First-principles data

Calculations on the Zn_Si defect in 4H-SiC (4H phase, Si h-site, charge q = 0, 2 unpaired spins, defect density 1e20 cm⁻³) with HSE06 (partly with r2SCAN force constants) + T-matrix and Boltzmann transport (remark: the same calculation in r2SCAN missed its lab check; leaves out scattering by the defect's spin or reorientation; rough, as its electronic state depends on the k-points) yield a mean phonon-defect scattering rate from the force-constant change alone (2 THz) of 0.48 ns⁻¹, a mean phonon-defect scattering rate from the force-constant change alone (3 THz) of 2.7 ns⁻¹, a mean phonon-defect scattering rate from the force-constant change alone (4 THz) of 10 ns⁻¹, a mean phonon-defect scattering rate from the force-constant change alone (6 THz) of 120 ns⁻¹, a mean phonon-defect scattering rate from the force-constant change alone (8 THz) of 140 ns⁻¹ and a mean phonon-defect scattering rate from the force-constant change alone (12 THz) of 130 ns⁻¹.